Simulation summary

L12 Fe3Pt in Pm-3m, Si substituting for Pt, 1 in 8 | GGA-PBEsol | substitution energy -0.95 eV
Bi<sub>2</sub>Co<sub>2</sub>ScTa in Pmn2<sub>1</sub> | SevenNet-0 (machine-learned potential) | bulk modulus B 116 GPa
ordered Ge<sub>0.75</sub>Si<sub>0.25</sub> in Pm, neutral point defect V<sub>Ge</sub> (site 3 of 12), 64-atom host supercell | HSE06 hybrid DFT | calculated gap between the highest occupied and lowest unoccupied levels 0.000 eV
HMnCl3, In_{Mn} center in a sheet, 1 in 6 | DFT-LDA (remark: not the ground state; doubtful) | IP 5.72 eV
Ba<sub>2</sub>O<sub>4</sub>V in Fmmm | vdW-DF (remark: doubtful: the result may owe much to the strain of another method's geometry) | highest spin magnetic moment among all atomic sites 0.889 μ_B
MgTe (magnesium telluride) in R3m | PBEsol+D3 | calculated maximum gap around the Fermi energy 2.454 eV | calculated gap between the highest occupied and lowest unoccupied levels 2.454 eV; vs measured: MgTe (phase not stated): band gap 3.49 eV
BaCuBSe3 in C2/m | PET-OMat-S (machine-learned potential) | average volume per atom 25.8 Å³ per atom
(110)-oriented GaRuScZr surface in P4mm, 11.5 Å thick | r2SCAN meta-GGA | work function Φ 4.19 eV
Mn23C6 in Fm-3m | r2SCAN meta-GGA (remark: doubtful) | a-axis lattice constant 10.51 angstrom; vs measured: a = 10.61 Å (Cr23C6 type, X-ray diffraction)
Ba<sub>2</sub>Cr<sub>2</sub>Cu<sub>2</sub>S<sub>5</sub>Te in Pm | PBEsol+DMFT | largest long-lived d-shell local moment in the paramagnetic state 3.219 μ_B | largest instantaneous d-shell moment m<sub>inst</sub> 3.413 μ_B
Br<sub>6</sub>CsMn<sub>2</sub>Rb in P-6m2 | DFT-LDA (remark: not the ground state; doubtful) | harmonic mean of the directional hole effective masses 1.138 mₑ
IrSiTe in P21/c, (010) surface, 6.3 Å film | r2SCAN meta-GGA | calculated lowest direct bandgap 0.349 eV
(110)-oriented CoMoSi surface in F-43m, 3.9 Å thick | GGA-PBEsol | work function Φ 4.70 eV
CsTaAsPO8 in Cm | HSE06 hybrid DFT | calculated VBM–CBM gap 5.19 eV
Ni<sub>3</sub>Pt<sub>2</sub>Y in P6/mmm | r2SCAN meta-GGA (remark: doubtful) | degree of spin polarisation around E<sub>F</sub> -42.59 % | highest spin magnetic moment among all atomic sites 0.631 μ_B
Ca<sub>3</sub>NSb in P6<sub>3</sub>/mmc, point defect Sn<sub>Sb</sub>, substituted fraction x = 1/6 | DD-RSH-CAM (remark: doubtful) | total magnetic moment per cell 0.250 μ_B | highest spin magnetic moment among all atomic sites 0.037 μ_B
wurtz-kesterite CoLi<sub>2</sub>S<sub>4</sub>Sn, point defect Sb<sub>Co</sub>, substituted fraction x = 1/4 | vdW-DF2 (remark: doubtful: it includes the strain energy of another functional's geometry) | substitution energy 1.34 eV
AuGaSe<sub>2</sub> in P4<sub>2</sub>/m, point defect As<sub>Se</sub>, substituted fraction x = 1/16 | SevenNet-0 (machine-learned potential) | substitution energy 0.62 eV
ordered Si<sub>0.5</sub>Sn<sub>0.5</sub> in P2/m, neutral point defect Si<sub>Sn</sub> (next to 4 Sn), 24-atom host supercell | HSEsol | average DOS within approximately ±0.4 eV of the Fermi level 0.070 states/eV per atom
CdMg<sub>3</sub>Te<sub>6</sub>Zn<sub>2</sub> in Cm | WC (remark: doubtful: it includes the strain energy of another functional's geometry) | E<sub>mix</sub> (ref. CdZn<sub>5</sub>Te<sub>6</sub> and CdMg<sub>5</sub>Te<sub>6</sub>, both Cm) 16.05 meV per atom
CaV<sub>2</sub>O<sub>6</sub> (calcium metavanadate) in C2/c | HSE12 | electron effective mass m* 2.33 mₑ
Pt<sub>4</sub>SSe<sub>6</sub>Te in P1, point defect As<sub>S</sub>, substituted fraction x = 1/4 | r2SCAN+rVV10 | a-axis lattice constant 3.759 angstrom | cell parameter along the b axis 6.507 angstrom | c lattice constant 11.07 angstrom | mean dopant-site bond length (CN = 3) 2.524 angstrom | atomic volume change ΔΩ/Ω<sub>0</sub> -0.419 %
HfO<sub>4</sub>Sn in Pmmm, point defect Cl<sub>O</sub> (next to 1 Hf and 2 Sn), 6.25% Cl-doped | HSE06 hybrid DFT | calculated maximum gap around the Fermi energy 2.968 eV | calculated gap between the highest occupied and lowest unoccupied levels 0.000 eV
β-Al2TiO5 in Cmcm, Ru substituting for Al, 1 in 12 | BEEF-vdW | total magnetic moment per cell 0.999 μ_B | highest spin magnetic moment among all atomic sites 0.773 μ_B